The (100) surface of AcSb (space group Fm-3m) was studied in r²SCAN, where its WF equals 3.74 eV.
the C1 Co2 Ge1 La1 (1 1 0) surface (space group Cmcm, orthorhombic) was studied in r²SCAN, where its WF equals 2.59 eV.
the Ge2 Mn1 Ni3 (0001) surface (space group P63/mmc, hexagonal) was studied in r²SCAN, where its WF equals 4.69 eV.
the As2 Er3 Te1 (10-13) surface (space group P-3m1, trigonal) was studied in r²SCAN+rVV10, where its WF equals 3.49 eV.
the N3 Y1 Zr2 (01-12) surface (space group P-3m1, trigonal) was studied in r²SCAN+rVV10, where its WF equals 1.90 eV.
Within r²SCAN, the fluorite-type AuGa2 (1 0 0) surface is found to have a WF of 4.62 eV.
the Al2 Fe3 Th1 (2 2 1) surface (space group Cmmm, orthorhombic) was studied in r²SCAN, where its WF equals 3.76 eV.
Within r²SCAN, the Ca1 Co4 Ge4 La1 (0 0 1) surface (space group P4/mmm, tetragonal) is found to have a WF of 2.09 eV.
the La1 S3 Yb1 (0 1 1) surface (space group Cmcm, orthorhombic) was studied in r²SCAN+rVV10, where its WF equals 6.22 eV.
Within r²SCAN, the Cd1 Sn2 Tb1 (2 1 2) surface (space group P4/mmm, tetragonal) is found to have a WF of 3.91 eV.
Within r²SCAN, the Co1 Ge1 Hf1 (1 0 1) surface (space group Pnma, orthorhombic) is found to have a WF of 3.74 eV.
the B2 Pd5 (3 1 0) surface (space group C2/c, monoclinic) was studied in r²SCAN, where its WF equals 4.89 eV.